DFT results

1. hexagonal Y3Ir2In3 (P-62m): r2SCAN ⟨ε_2^inter⟩ (λ = 800–2500 nm) 53.4, volume-normalized absorption cross-section of a small spherical particle in water, averaged over λ = 700–1350 nm 4.8 μm² per μm³, volume-normalized absorption cross-section of a small spherical particle in water, averaged over λ = 400–700 nm 19.8 μm² per μm³
2. NiZnAl4 (I4/mcm): r2SCAN B_0 106 GPa
3. C11b Hf2Cu: r2SCAN density 12.56 g/cc, energy above the convex hull of competing phases -41 meV atom⁻¹, cohesive energy (E_coh) 5.69 eV atom⁻¹, DOS at E_F 0.47 per eV per atom
4. orthorhombic Bi2O2(TeO3) (Aem2): r2SCAN ΔH_f -1.3 eV atom⁻¹